Zr5Al3C [P63/mcm] (r2SCAN structure) was studied in r2SCAN+SOC + Boltzmann transport with a constant mean free path (remark: the same calculation in r2SCAN missed its lab check; so anisotropic that a polycrystal's value can lie far from the mean), where its ordinary Hall coefficient R0 at 295 K in a weak field parallel to a (negative for electron-like carriers) equals -4.07 ×10⁻¹⁰ m³/C, its ordinary part of the weak-field Hall coefficient at 295 K for H//c (RH < 0 if electron-like) equals 14.7 ×10⁻¹⁰ m³/C and its ordinary Hall effect (OHE) coefficient averaged over orientations at 295 K (weak field, negative for electrons) equals 2.18 ×10⁻¹⁰ m³/C.
Within LAK + Boltzmann transport with a constant relaxation time, NiPdGe [P4/nmm] (r2SCAN structure) (remark: the same calculation in r2SCAN missed its lab check on Hall coefficients for a constant mean free path; the mean Hall coefficient's sign depends on the scattering that is assumed) is found to have an ordinary Hall coefficient R0 at 295 K in a weak field parallel to a (negative for electron-like carriers) of -0.300 ×10⁻¹⁰ m³/C, an ordinary part of the weak-field Hall coefficient at 295 K for H//c (RH < 0 if electron-like) of 0.316 ×10⁻¹⁰ m³/C and an ordinary Hall effect (OHE) coefficient averaged over orientations at 295 K (weak field, negative for electrons) of -0.094 ×10⁻¹⁰ m³/C.
Within LAK + Boltzmann transport with a constant mean free path, YPd2Sn [Fm-3m] (r2SCAN structure) (remark: the same calculation in r2SCAN missed its lab check; the lattice has imaginary phonons at 295 K in one or more functionals) is found to have an ordinary Hall coefficient R0 in the weak-field limit at 295 K (negative for electron-like carriers) of 3.79 ×10⁻¹⁰ m³/C.
Nb3Si2 [P4/mbm] (r2SCAN structure) was studied in r2SCAN + Boltzmann transport with a constant relaxation time (remark: this method missed its lab check on Hall coefficients for a constant mean free path), where its ordinary Hall coefficient R0 at 295 K in a weak field parallel to a (negative for electron-like carriers) equals -4.23 ×10⁻¹⁰ m³/C, its ordinary part of the weak-field Hall coefficient at 295 K for H//c (RH < 0 if electron-like) equals -5.63 ×10⁻¹⁰ m³/C and its ordinary Hall effect (OHE) coefficient averaged over orientations at 295 K (weak field, negative for electrons) equals -4.69 ×10⁻¹⁰ m³/C.
Within r2SCAN + Boltzmann transport with a constant mean free path, YPd2Si2 [I4/mmm] (r2SCAN structure) (remark: this method missed its lab check; the bands' parts of the mean Hall coefficient nearly cancel, so unequal scattering could change even its sign) is found to have an ordinary Hall coefficient R0 at 295 K in a weak field parallel to a (negative for electron-like carriers) of 1.30 ×10⁻¹⁰ m³/C, an ordinary part of the weak-field Hall coefficient at 295 K for H//c (RH < 0 if electron-like) of -1.04 ×10⁻¹⁰ m³/C and an ordinary Hall effect (OHE) coefficient averaged over orientations at 295 K (weak field, negative for electrons) of 0.523 ×10⁻¹⁰ m³/C.
Within r2SCAN + Boltzmann transport with a constant relaxation time, BaCuSn2 [Cmcm] (r2SCAN structure, axes c < a < b) (remark: this method missed its lab check on Hall coefficients for a constant mean free path; so anisotropic that a polycrystal's value can lie far from the mean) is found to have an ordinary Hall coefficient R0 at 295 K in a weak field parallel to a (negative for electron-like carriers) of 5.50 ×10⁻¹⁰ m³/C, an ordinary Hall coefficient R0 at 295 K in a weak field parallel to b (negative for electron-like carriers) of 0.209 ×10⁻¹⁰ m³/C, an ordinary part of the weak-field Hall coefficient at 295 K for H//c (RH < 0 if electron-like) of -1.00 ×10⁻¹⁰ m³/C and an ordinary Hall effect (OHE) coefficient averaged over orientations at 295 K (weak field, negative for electrons) of 1.57 ×10⁻¹⁰ m³/C.
Within r2SCAN + Boltzmann transport with a constant relaxation time, Li8Pb3 [R-3m] (r2SCAN structure) (remark: this method missed its lab check on Hall coefficients for a constant mean free path; so anisotropic that a polycrystal's value can lie far from the mean) is found to have an ordinary Hall coefficient R0 at 295 K in a weak field parallel to a (negative for electron-like carriers) of -1.02 ×10⁻¹⁰ m³/C, an ordinary part of the weak-field Hall coefficient at 295 K for H//c (RH < 0 if electron-like) of 3.03 ×10⁻¹⁰ m³/C and an ordinary Hall effect (OHE) coefficient averaged over orientations at 295 K (weak field, negative for electrons) of 0.334 ×10⁻¹⁰ m³/C.
Within r2SCAN + Boltzmann transport with electron-phonon scattering, Zr2Cu [C2/m] (axes b < c < a) (remark: this method missed its lab check on Hall coefficients for a constant mean free path; may not be converged) is found to have an ordinary Hall effect (OHE) coefficient averaged over orientations at 295 K (weak field, negative for electrons) of -0.404 ×10⁻¹⁰ m³/C and a lattice-scattering-limited Hall mobility at 295 K based on averages over directions of 0.39 cm² V⁻¹ s⁻¹.
antiperovskite La3PbC (r2SCAN structure) was studied in PBEsol + Boltzmann transport with a constant mean free path (remark: the same calculation in r2SCAN missed its lab check), where its ordinary Hall coefficient R0 in the weak-field limit at 295 K (negative for electron-like carriers) equals -7.53 ×10⁻¹⁰ m³/C.
B2 LuZn (r2SCAN structure) was studied in PBEsol + Boltzmann transport with a constant mean free path (remark: the same calculation in r2SCAN missed its lab check; the mean Hall coefficient's sign depends on the scattering that is assumed), where its ordinary Hall coefficient R0 in the weak-field limit at 295 K (negative for electron-like carriers) equals 0.816 ×10⁻¹⁰ m³/C.
Ta3Be2 [P4/mbm] (r2SCAN structure) was studied in HSE06 + Boltzmann transport with a constant mean free path (remark: the same calculation in r2SCAN missed its lab check), where its ordinary Hall coefficient R0 at 295 K in a weak field parallel to a (negative for electron-like carriers) equals 0.771 ×10⁻¹⁰ m³/C, its ordinary part of the weak-field Hall coefficient at 295 K for H//c (RH < 0 if electron-like) equals 2.25 ×10⁻¹⁰ m³/C and its ordinary Hall effect (OHE) coefficient averaged over orientations at 295 K (weak field, negative for electrons) equals 1.26 ×10⁻¹⁰ m³/C.
Within PBEsol + Boltzmann transport with electron-phonon scattering, LaRh [Cmcm] (axes a < c < b) (remark: the same calculation in r2SCAN missed its lab check on Hall coefficients for a constant mean free path) is found to have an ordinary Hall coefficient R0 at 295 K in a weak field parallel to a (negative for electron-like carriers) of -7.76 ×10⁻¹⁰ m³/C, an ordinary Hall coefficient R0 at 295 K in a weak field parallel to b (negative for electron-like carriers) of 5.89 ×10⁻¹⁰ m³/C, an ordinary part of the weak-field Hall coefficient at 295 K for H//c (RH < 0 if electron-like) of -18.6 ×10⁻¹⁰ m³/C, an ordinary Hall effect (OHE) coefficient averaged over orientations at 295 K (weak field, negative for electrons) of -6.82 ×10⁻¹⁰ m³/C and a lattice-scattering-limited Hall mobility at 295 K based on averages over directions of 22 cm² V⁻¹ s⁻¹.
CsCl-type YTl was studied in RPBE + Boltzmann transport with electron-phonon scattering (remark: the same calculation in r2SCAN missed its lab check on Hall coefficients for a constant mean free path), where its ordinary Hall coefficient R0 in the weak-field limit at 295 K (negative for electron-like carriers) equals -5.26 ×10⁻¹⁰ m³/C and its phonon-limited Hall mobility μH at 295 K equals 15 cm² V⁻¹ s⁻¹.
Zr4Al3 [P6/mmm] (r2SCAN structure) was studied in LAK + Boltzmann transport with a constant mean free path (remark: the same calculation in r2SCAN missed its lab check; may not be converged), where its ordinary Hall coefficient R0 at 295 K in a weak field parallel to a (negative for electron-like carriers) equals 0.513 ×10⁻¹⁰ m³/C, its ordinary part of the weak-field Hall coefficient at 295 K for H//c (RH < 0 if electron-like) equals 5.47 ×10⁻¹⁰ m³/C and its ordinary Hall effect (OHE) coefficient averaged over orientations at 295 K (weak field, negative for electrons) equals 2.17 ×10⁻¹⁰ m³/C.
Within r2SCAN+SOC + Boltzmann transport with a constant mean free path, BaCuN [C2/c] (r2SCAN structure, axes b < c < a) (remark: the same calculation in r2SCAN missed its lab check; its Fermi surface is small, so slight doping could change this greatly; it has a gap, or nearly one, in some functional, so may be no metal; so anisotropic that a polycrystal's value can lie far from the mean) is found to have an ordinary Hall effect (OHE) coefficient averaged over orientations at 295 K (weak field, negative for electrons) of -440 ×10⁻¹⁰ m³/C.
CaIr2B2 [Fddd] (r2SCAN structure, axes a < b < c) was studied in LAK + Boltzmann transport with a constant relaxation time (remark: the same calculation in r2SCAN missed its lab check on Hall coefficients for a constant mean free path; the mean Hall coefficient's sign depends on the scattering that is assumed; so anisotropic that a polycrystal's value can lie far from the mean), where its ordinary Hall coefficient R0 at 295 K in a weak field parallel to a (negative for electron-like carriers) equals 8.84 ×10⁻¹⁰ m³/C, its ordinary Hall coefficient R0 at 295 K in a weak field parallel to b (negative for electron-like carriers) equals -0.351 ×10⁻¹⁰ m³/C, its ordinary part of the weak-field Hall coefficient at 295 K for H//c (RH < 0 if electron-like) equals -12.8 ×10⁻¹⁰ m³/C and its ordinary Hall effect (OHE) coefficient averaged over orientations at 295 K (weak field, negative for electrons) equals -1.44 ×10⁻¹⁰ m³/C.